Computed values

1. Nb7Mo5 (Cmmm, orthorhombic): DFT-r2SCAN width of the hyperbolic range of photon energy 0.00 eV, chroma C* 0.0, lightness L* 82, redness a* 0.00, yellowness b* 0.0, least plasma energy over polarisations 6.59 eV
2. CaPdPb (P-62m), (30-32) surface: DFT-r2SCAN work function 3.51 eV
3. MgAuSb (F-43m): DFT-r2SCAN formation energy -0.48 eV/atom
4. cotunnite-type calcium dihydride (111) surface: r2SCAN+rVV10 surface energy 0.79 J/m2
5. ZnPo (F-43m): r2SCAN+rVV10 lattice thermal conductivity along a at 300 K by the Boltzmann equation in r2SCAN 10.98 W/(m K), lattice thermal conductivity along b at 300 K by the Boltzmann equation in r2SCAN 10.98 W/(m K), lattice thermal conductivity along c at 300 K by the Boltzmann equation in r2SCAN 10.98 W/(m K), free path beyond which half of the heat is carried at 300 K by the Boltzmann equation in r2SCAN 246.0 nm, mean lattice thermal conductivity with one isotope of each element at 300 K by the Boltzmann equation in r2SCAN 11.14 W/(m K), share of the heat-carrying phonons' scattering that is by four-phonon collisions at 300 K by the Boltzmann equation in r2SCAN 44.0 %
6. CaLaMnNbO6 (P21, monoclinic): DFT-r2SCAN shear modulus 64 GPa, Young's modulus 168 GPa
7. CdMn2SnO6 (R3): DFT-r2SCAN lowest optical vibration at Γ 120 cm⁻¹
8. ilmenite-type sodium metabismuthate: r2SCAN+U mean linear thermal expansion at 300 K in the full quasi-harmonic approximation by r2SCAN+U 17.6 10⁻⁶/K, share of the positive part of the expansion at 300 K that modes with a negative Grüneisen parameter cancel, by r2SCAN+U 0.00 %, lowest thermal expansion in any direction at 300 K by r2SCAN+U 9.2 10⁻⁶/K, highest thermal expansion in any direction at 300 K by r2SCAN+U 29.9 10⁻⁶/K
9. CuCdGaS3 (Cm, monoclinic): r2SCAN, harmonic lowest optical phonon at Γ (negative if imaginary) by r2SCAN 58 cm⁻¹, highest phonon at Γ without the LO shift by r2SCAN 371 cm⁻¹, lowest phonon among the waves that double the cell (negative if imaginary) by r2SCAN 39 cm⁻¹, most imaginary phonon (negative, or 0 if there is none) by r2SCAN 0 cm⁻¹, top of the phonon spectrum by r2SCAN 389 cm⁻¹, mean phonon frequency by r2SCAN 199 cm⁻¹
10. stannite Cu2CdSiTe4, temperature: 300: DFT-r2SCAN lattice thermal conductivity along c at 300 K by the Boltzmann equation in r2SCAN 4.13 W/(m K)
11. Tl2Mn3F8 (R-3m, rhombohedral): r2SCAN+U (remark: the magnetic order is undecided) largest atomic moment 4.26 μB, magnetisation 0.75 T, lead of parallel spins over the best other order 0.0 meV per magnetic atom
12. Mo3Pd2N (P4132), (111) surface: DFT-r2SCAN surface energy 2.55 J/m2
13. Y3Ag (Pnma, orthorhombic): r2SCAN+rVV10 volume 28.7 Å³/atom
14. orthorhombic-I zirconium oxide (211) surface: r2SCAN+rVV10 surface energy 1.49 J/m2; vs experiment: ZrO2 (monoclinic, P21/c): mean surface energy 2.9 J/m² (surface enthalpy, hydrated surface, averaged over facets, calorimetry on nanoparticles)
15. Zn2As2O7 (zinc pyroarsenate) (C2/c, monoclinic): r2SCAN+rVV10 theoretical band gap 2.76 eV
16. HfSnO4 (Cmmm, orthorhombic): DFT-r2SCAN electronic permittivity behind the polarons 4.18, static permittivity behind the polarons 16.4, mean energy of the longitudinal polar phonons 76 meV